We ran DD-PBE0 on HSE06 geometries on an Ag substitutional on Ga in cubic GaAs (charge -1, spin 1/2, about C1 symmetry, nucleus: As with 3 Ga at 2.40 to 2.44 Å and 1 Ag at 2.51 Å, 4.06 Å from the atom with the most spin) (remark: sensitive to the k-mesh) and found that its arsenic-75 quadrupolar coupling constant C_Q is -65.1 MHz and its integrated spin magnetization in the atom's Voronoi volume is 0.086 electrons.